Sn₂Cu₂AuAg₃ [Amm2] by PBEsol → computed E_gap 0.0 eV
Zn₆ZrSc [P-6m2] by HSE06 → computed E_gap 0.0 eV
ordered BaS₀.₂Se₀.₈ [Immm], ε_[010] = +2.4%, uniaxial by optPBE-vdW → computed E_gap 2.1 eV
SnGeSeTe [R3m] by HISS → computed E_gap 0.8 eV
RbPCl₃F [P1] by r2SCAN → computed E_gap 3.9 eV
Al₂CO [R-3m], +2% equibiaxial strain in (11-20) by M06 → computed E_gap 2.4 eV
Ag₄CaP₂ [Cmmm], 2.5 GPa by SOGGA → computed E_gap 0.0 eV
K₂FrF₃ [P-3m1] by r2SCAN → computed E_gap 6.0 eV
PdSiS3 [C2/m] by optB88-vdW → computed E_gap 1.0 eV
WInAlO₆ [P312] by PBEsol → computed E_gap 2.3 eV
SnIrSe₄ [C2/m], (100) plane strained biaxially by +1.6%, remaining dimensions unchanged by vdW-DF-cx → computed E_gap 0.0 eV
Mo₂CaO₄ [I4₁/amd], ε_[100] = +2.4%, uniaxial by HSE06 → computed E_gap 2.1 eV